Calculated properties

Task: estimate the r2SCAN+D3(BJ) result for trigonal BaAt2 (P-3m1, no. 164).
Answer: hole mass (harmonic mean over directions) 0.660 m_e, shear modulus (Hill average) 4.47 GPa, Young's modulus (Hill average) 11.68 GPa, elastic constant C11 19.10 GPa and elastic constant C12 6.56 GPa

Experiment gives Sn2Fe (tetragonal, I4/mcm) an ordered moment of 1.6 μB (for Fe, neutron diffraction).
Task: estimate the LDA result for orthorhombic Sn2Fe (Fddd, no. 70).
Answer: density of states within about 0.4 eV of the Fermi level 0.742 states/eV per atom, spin polarisation near the Fermi level -28.91 % and largest spin moment on one atom 2.104 μB

Q: What does optB86b-vdW give for orthorhombic W3Ta2Nb3 (Immm, no. 71) (remark: doubtful: it includes the strain energy of another functional's geometry)?
A: The formation energy is -0.03 eV per atom.

Q: What does r²SCAN give for trigonal AlGaIn6N8 (P3m1, no. 156)?
A: The volume is 14.3 Å³ per atom.

Task: estimate the LDA (VWN) result for tetragonal AgPt8 (I4/mmm, no. 139).
Answer: calculated band gap 0.00 eV

Task: estimate the r²SCAN result for rhombohedral Pb3GaMn4 (R3, no. 146).
Answer: calculated band gap 0.00 eV

Task: estimate the HSE result for rhombohedral Y3As2 (R-3m, no. 166).
Answer: lowest optical phonon at the zone centre (negative if imaginary) 76.94 cm⁻¹

Task: estimate the HSE result for Hf3ZrSe7Te (P3m1).
Answer: density of states within about 0.4 eV of the Fermi level 0.118 states/eV per atom